SeO2 (P42/mbc), -3.6% uniaxial strain along [100] by M11-L -> onset of the high-absorption region (α ≥ 10/μm) 4.620 eV, optical reflectance for 589 nm light 12.44 %, refractive index at 589 nm 2.090, extinction coefficient at 589 nm 0.000, refractive index at 193 nm 1.986, extinction coefficient at 193 nm 1.242 [lab value: unstrained SeO2 (P42/mbc): refractive index = 1.76 (at 589 nm)]
Li3GaN2 (Ia-3), -3% biaxial strain in the (110) plane by DD-RSH-CAM+SOC -> calculated lowest direct bandgap 4.488 eV [lab value: unstrained Li3GaN2 (Ia-3): optical gap = 4.15 eV (optical absorbance)]
CaF2-type NiSi2 by SevenNet-l3i5 (machine-learned potential) -> lowest zone-centre optic mode frequency (negative when imaginary) 262.8 cm^-1
LaNiBi2 (P4/nmm, tetragonal) by MS2 -> electronic DOS in a window of about ±0.2 eV centered on the Fermi energy 0.643 states/eV per atom